Calculated properties

CH4(a) → CH3(a) + H(a) on the Ru(0001) surface with a preadsorbed iodine density of 5.9 atoms/nm², 1.02 nm² cell
functional: rev-vdW-DF2
remark: not checked against measurements
ΔE_rxn (species adsorbed separately): 0.25 eV